First-principles data

Calculations on cubic CsTe2O6 [Fd-3m, cubic] with MACE-MPA-0 (machine-learned potential) (remark: without LO-TO splitting) yield a highest Γ-point phonon frequency of 498 cm-1. Calculations on orthorhombic PdNiGe2 [Pmn21, orthorhombic] (under uniaxial strain of +2% in the [001] direction) with PBEsol yield a DOS within ~0.2 eV of E_F of 0.326 states/eV per atom, an energy difference ΔE with respect to the unstrained lattice of 1.941 meV/atom and a uniaxial stress σ (positive in tension) of 2.053 GPa. Calculations on orthorhombic TlAg2I3 [Cmcm, orthorhombic] with PBEsol yield a minimum optical phonon frequency ω_min at the Γ point (imaginary modes negative) of 18.17 cm-1. Calculations on tetragonal ScTa2Fe [P4/mmm, tetragonal] with LDA yield a net magnetization of 0.13 μB per atom. With revTPSS, we obtain for cubic Lu4Bi3P [Pm-3m, cubic] a formation energy of -0.88 eV per atom. With PBEsol, we obtain for a 2D sheet of CdNi2Br6 (in-plane uniaxial ε = +2%, ⊥ shortest lattice translation, other dimensions kept constant) a net magnetization of 0.44 μB per atom. Calculations on tetragonal InAsAl2N4 [P-42m, tetragonal] with r2SCAN yield a V/N of 12.8 Å³/atom. Calculations on rhombohedral Cd2AsCl [R-3m, rhombohedral] (under 2 GPa) with PBE yield an a-axis length of 4.092 Å, a cell parameter along the c axis of 19.51 Å, a mass per unit volume of 5.901 g/cm^3, an avg. NN distance r_NN of 2.806 Å, a min. Cl–1NN distance of 3.013 Å and a distance from chlorine to the furthest atom in its first coordination sphere of 3.013 Å. With GFN1-xTB (tight binding), we obtain for trigonal Ge4SnC3 [P3m1, trigonal] ((0001) biaxial strain, ε_∥ = +1.5%, ε_⊥ = 0) a DOS within ~0.2 eV of E_F of 0.136 states/eV per atom, an energy difference ΔE with respect to the unstrained lattice of 5.181 meV/atom and a half-trace of the in-plane stress tensor (compression negative) of 3.322 GPa. Calculations on trigonal GaAlSbBi [P3m1, trigonal] with PBE (remark: doubtful) yield a second-order elastic constant C44 of 19.38 GPa, a polycrystalline Poisson's ratio ν (Hill average) of 0.268, a v_L (polycrystal) of 3.571 km s⁻¹, a speed of sound (shear waves, polycrystal) of 2.010 km s⁻¹ and an elastic Debye temperature θ_D of 210.3 K. Calculations on Sr2HfNbO6 [I4/m] with PET-OMat-S (machine-learned potential) yield a V/N of 13.8 Å³/atom. With LDA, we obtain for Ge7Si [R3] an a-axis length of 9.665 Å, a cell parameter along the c axis of 5.936 Å, a mass per unit volume of 5.565 g/cm^3, an avg. NN distance r_NN of 2.416 Å, a min. Ge–1NN distance of 2.375 Å and a distance from germanium to the furthest atom in its first coordination sphere of 2.482 Å. With LDA, we obtain for C14 Laves phase TiFe2 [P63/mmc, hexagonal] (-2.4% (0001) biaxial strain) (remark: doubtful) a net magnetization of 0.14 μB per atom. With PET-OMat-S (machine-learned potential), we obtain for a 2D sheet of Pb2SnGeS4 a formation energy of -0.41 eV per atom. Calculations on rhombohedral HgNiC2O6 [R-3, rhombohedral] with PBE+U yield a largest local spin magnetic moment μ_spin of 1.810 μ_B. Calculations on monoclinic Zn4CuGaO6 [P2/m, monoclinic] with PBEsol yield a mass per unit volume of 6.869 g/cm^3, an avg. NN distance r_NN of 2.023 Å, an a-axis length of 5.274 Å, a b-axis lattice constant of 3.049 Å, a cell parameter along the c axis of 7.400 Å and a cell angle beta (conventional cell) of 94.38 deg.